DFT results

## grain-boundary diffusion of W in the bcc Mo Σ13 (431)[-111] symmetric tilt boundary
DFT (PBEsol) results
remark: the same calculation in r2SCAN missed its lab check
segregation energy from its most stable site in bulk Mo (negative if bound): 0.01 eV

## Si diffusion along the coincident-site Mo(110)/TaN(0001) heterointerface (Ta-terminated, WC-type TaN), 15:14 surface unit cells, twist angle 0.4°, in-plane strain in TaN of 1.4% and -0.7%
RPBE results
remark: the same calculation in r2SCAN missed its lab check; an idealized interface
segregation energy from its most stable site in bulk Mo (negative if bound): -0.36 eV

## H diffusion along the coincidence interface of Mo(110) with Ti-terminated TiN(111), matched at 14:13 surface cells, rotated by 0.8°, TiN strained by 0.2% and -2.7%
r2SCAN meta-GGA results
remark: this method missed its lab check; an idealized interface
segregation energy from its most stable site in bulk Mo (negative if bound): -1.05 eV

## B diffusion along the coincidence interface of Mo(110) with Si-terminated 3C-SiC(111), 6:5 surface unit cells, twist angle 19.5°, in-plane strain in SiC of 2.3% and 0.2%
r2SCAN meta-GGA results
remark: this method missed its lab check; an idealized interface; some host atoms leave their sites in the lowest form
segregation energy from its most stable site in bulk Mo (negative if bound): -2.12 eV